{"formula": "ordered In0.5Al0.5Sb", "sg": "P-4m2, tetragonal", "case": "biaxial ε_∥ = -1.5%, (001) plane", "xc": "LDA", "lowest Γ-point phonon frequency excluding acoustic modes (imaginary reported as negative) [cm⁻¹]": 43.94}
{"formula": "Sc4BN5", "sg": "R-3m", "xc": "GGA-PBE", "formation energy per atom [eV/atom]": -1.18}
{"formula": "YNbO4", "sg": "P21/c", "case": "+2.4% uniaxial strain along [001], other dimensions held", "xc": "GGA-PBE", "remark": "doubtful: the differences between the cells may be largely numerical noise or rounding", "harmonic mean of the directional hole effective masses [m_0]": 6.438}
{"formula": "ordered ZrS1.5Te0.5", "sg": "Pmn2_1, orthorhombic", "case": "-3% (010) biaxial strain, out-of-plane dimension fixed", "xc": "SCAN", "N(E) within ~0.4 eV of E_F [states/eV per atom]": 0.332}
{"formula": "bismuth arsenide (BiAs)", "sg": "F-43m, cubic", "xc": "PET-MAD-S 1.6 (machine-learned potential)", "formation energy per atom [eV/atom]": 0.35}
{"formula": "TiGe2O6", "sg": "C2, monoclinic", "case": "biaxial ε_∥ = +1.5%, (001) plane", "xc": "GGA-PBEsol", "volume [Å^3/atom]": 15.5}
{"formula": "WSSe", "case": "sheet", "xc": "TPSS", "remark": "doubtful", "EA [eV]": 3.33}
{"formula": "Rb2PtC2", "sg": "P-3m1, trigonal", "case": "lattice fixed to that of K2PtC2", "xc": "GGA-PBE", "remark": "doubtful", "harmonic mean of the directional hole effective masses [m_0]": 0.354}